Computed values

InTlBr2Cl [P1]
functional: PBEsol
G_VRH: 4.33 GPa
modulus of elasticity (Hill average): 12.00 GPa
maximum zone-centre vibrational frequency of the computational cell: 213.6 cm^-1
mixing enthalpy with respect to R3 TlInCl3 and R3 TlInBr3: 1.419 meV/atom
Poisson's ratio νH in the Hill approximation: 0.385
longitudinal sound speed in the polycrystalline material: 2.140 km s⁻¹

TlMg3N [Pm-3m]
functional: PET-OMAD-S (machine-learned potential)
G_VRH: 40.26 GPa
modulus of elasticity (Hill average): 102.0 GPa
single-crystal elastic constant C11: 109.4 GPa
single-crystal elastic constant C12: 54.43 GPa
single-crystal elastic constant C44: 52.03 GPa
Poisson's ratio νH in the Hill approximation: 0.266

GaAuCaBa [R3m]
functional: PET-OMAD-S (machine-learned potential)
G_VRH: 10.35 GPa
modulus of elasticity (Hill average): 27.52 GPa
single-crystal elastic constant C11: 58.61 GPa
single-crystal elastic constant C12: 27.70 GPa
single-crystal elastic constant C13: 17.52 GPa
single-crystal elastic constant C33: 26.06 GPa

AgInLa4S8 [F-43m]
functional: PET-OMAD-S (machine-learned potential)
G_VRH: 11.35 GPa
modulus of elasticity (Hill average): 31.83 GPa
single-crystal elastic constant C11: 75.95 GPa
single-crystal elastic constant C12: 43.78 GPa
single-crystal elastic constant C44: 8.96 GPa
maximum zone-centre vibrational frequency of the computational cell: 312.2 cm^-1

Nb2CuSn [P4/mmm]
functional: SevenNet-l3i5 (machine-learned potential)
G_VRH: 37.46 GPa
modulus of elasticity (Hill average): 103.4 GPa
single-crystal elastic constant C11: 166.4 GPa
single-crystal elastic constant C12: 150.7 GPa
single-crystal elastic constant C13: 111.7 GPa
single-crystal elastic constant C33: 210.4 GPa

CdI2Cl [C2]
functional: PBEsol
G_VRH: 2.32 GPa
modulus of elasticity (Hill average): 6.03 GPa
maximum zone-centre vibrational frequency of the computational cell: 236.3 cm^-1
Poisson's ratio νH in the Hill approximation: 0.300
longitudinal sound speed in the polycrystalline material: 1.394 km s⁻¹
aggregate shear-wave velocity VS: 0.745 km s⁻¹

Sc6AsPS4 [C2/m]
functional: PET-MAD-S 1.6 (machine-learned potential)
G_VRH: 57.95 GPa
modulus of elasticity (Hill average): 143.4 GPa
maximum zone-centre vibrational frequency of the computational cell: 333.7 cm^-1
mixing enthalpy with respect to P-3m1 Sc3AsS2 and P-3m1 Sc3PS2: 0.765 meV/atom
Poisson's ratio νH in the Hill approximation: 0.237
longitudinal sound speed in the polycrystalline material: 6.654 km s⁻¹

ZnNiSi [Pmmm]
functional: SevenNet-0 (machine-learned potential)
G_VRH: 29.81 GPa
modulus of elasticity (Hill average): 82.47 GPa
Poisson's ratio νH in the Hill approximation: 0.383
longitudinal sound speed in the polycrystalline material: 5.149 km s⁻¹
aggregate shear-wave velocity VS: 2.239 km s⁻¹
elastic Debye temperature θD: 311.2 K

Ag2CdGeSe3S [Cm]
functional: PET-MAD-S 1.6+D3(BJ) (machine-learned potential)
G_VRH: 12.49 GPa
modulus of elasticity (Hill average): 34.64 GPa
maximum zone-centre vibrational frequency of the computational cell: 346.2 cm^-1
mixing enthalpy with respect to I-42m Ag2CdGeS4 and I-42m Ag2CdGeSe4: 0.714 meV/atom
Poisson's ratio νH in the Hill approximation: 0.386
longitudinal sound speed in the polycrystalline material: 3.478 km s⁻¹

YZr2Rh3 [P4/mmm]
functional: PET-OMAD-S (machine-learned potential)
G_VRH: 34.39 GPa
modulus of elasticity (Hill average): 95.11 GPa
single-crystal elastic constant C11: 171.3 GPa
single-crystal elastic constant C12: 125.5 GPa
single-crystal elastic constant C13: 110.9 GPa
single-crystal elastic constant C33: 178.5 GPa

TaLuN2 [P63/mmc]
functional: HSE06
G_VRH: 202.0 GPa
modulus of elasticity (Hill average): 488.1 GPa
single-crystal elastic constant C11: 541.9 GPa
single-crystal elastic constant C12: 150.2 GPa
single-crystal elastic constant C13: 137.9 GPa
single-crystal elastic constant C33: 573.3 GPa

In4TiSc3 [I4/mmm]
functional: SevenNet-l3i5 (machine-learned potential)
G_VRH: 25.31 GPa
modulus of elasticity (Hill average): 68.22 GPa
single-crystal elastic constant C11: 108.7 GPa
single-crystal elastic constant C12: 46.80 GPa
single-crystal elastic constant C13: 65.64 GPa
single-crystal elastic constant C33: 98.15 GPa

ordered K0.5Na0.5CuTe0.5Se0.5 [C2/m]
functional: PBEsol
G_VRH: 22.02 GPa
modulus of elasticity (Hill average): 55.27 GPa
maximum zone-centre vibrational frequency of the computational cell: 217.1 cm^-1
mixing enthalpy with respect to P-3m1 KNaCu2Te2 and P-3m1 KNaCu2Se2: 9.049 meV/atom
Poisson's ratio νH in the Hill approximation: 0.255
longitudinal sound speed in the polycrystalline material: 3.795 km s⁻¹

TaTiCN [R-3m]
functional: PET-OMAD-S (machine-learned potential)
G_VRH: 164.8 GPa
modulus of elasticity (Hill average): 412.0 GPa
single-crystal elastic constant C11: 480.2 GPa
single-crystal elastic constant C12: 155.6 GPa
single-crystal elastic constant C13: 187.1 GPa
single-crystal elastic constant C33: 451.4 GPa

GaCu3Sr [I4mm]
functional: MACE-MPA-0 (machine-learned potential)
G_VRH: 14.32 GPa
modulus of elasticity (Hill average): 39.45 GPa
single-crystal elastic constant C11: 92.39 GPa
single-crystal elastic constant C12: 19.86 GPa
single-crystal elastic constant C13: 47.66 GPa
single-crystal elastic constant C33: 66.17 GPa

AlIn2PSb2 [I-4m2]
functional: PBEsol
G_VRH: 26.39 GPa
modulus of elasticity (Hill average): 67.87 GPa
single-crystal elastic constant C11: 94.01 GPa
single-crystal elastic constant C12: 23.83 GPa
single-crystal elastic constant C13: 40.73 GPa

PbNiO3 [R-3]
functional: PBEsol
G_VRH: 21.52 GPa
modulus of elasticity (Hill average): 52.74 GPa
single-crystal elastic constant C11: 146.4 GPa
single-crystal elastic constant C12: 50.75 GPa
single-crystal elastic constant C13: 13.48 GPa

CuLa2 [I4/mcm]
functional: PET-OMat-S (machine-learned potential)
G_VRH: 10.88 GPa
modulus of elasticity (Hill average): 29.79 GPa
single-crystal elastic constant C11: 55.51 GPa
single-crystal elastic constant C12: 40.92 GPa
single-crystal elastic constant C13: 28.94 GPa
single-crystal elastic constant C33: 42.87 GPa

ordered Sr0.5Ca0.5PtGa2 [Amm2]
functional: PET-OMat-S (machine-learned potential)
G_VRH: 27.90 GPa
modulus of elasticity (Hill average): 72.97 GPa
Poisson's ratio νH in the Hill approximation: 0.308
longitudinal sound speed in the polycrystalline material: 3.565 km s⁻¹
aggregate shear-wave velocity VS: 1.879 km s⁻¹
elastic Debye temperature θD: 227.0 K

Mg2SrP2 [P-3m1]
functional: PBEsol
G_VRH: 42.76 GPa
modulus of elasticity (Hill average): 102.8 GPa
single-crystal elastic constant C11: 115.0 GPa
single-crystal elastic constant C12: 35.11 GPa
single-crystal elastic constant C13: 29.55 GPa

ordered GaTe0.125Se0.875 [P3m1]
functional: PET-MAD-S 1.6+D3(BJ) (machine-learned potential)
G_VRH: 18.76 GPa
modulus of elasticity (Hill average): 46.91 GPa
single-crystal elastic constant C11: 94.29 GPa
single-crystal elastic constant C12: 24.81 GPa
single-crystal elastic constant C13: 10.36 GPa
single-crystal elastic constant C33: 36.67 GPa

NaInO2 (sodium indate) [R-3m]
functional: PET-OMAD-S (machine-learned potential)
G_VRH: 56.93 GPa
modulus of elasticity (Hill average): 142.0 GPa
single-crystal elastic constant C11: 216.2 GPa
single-crystal elastic constant C12: 72.03 GPa
single-crystal elastic constant C13: 39.53 GPa
single-crystal elastic constant C33: 137.2 GPa

Ba4Sn3O10 [I4/mmm]
functional: rigid-ion Morse (force field)
G_VRH: 64.60 GPa
modulus of elasticity (Hill average): 165.5 GPa
single-crystal elastic constant C11: 229.3 GPa
single-crystal elastic constant C12: 78.96 GPa
single-crystal elastic constant C13: 75.01 GPa
single-crystal elastic constant C33: 218.2 GPa

SnIn2F4 [I4/mmm]
functional: LDA
G_VRH: 18.16 GPa
modulus of elasticity (Hill average): 47.52 GPa
single-crystal elastic constant C11: 62.48 GPa
single-crystal elastic constant C12: 43.12 GPa
single-crystal elastic constant C13: 28.61 GPa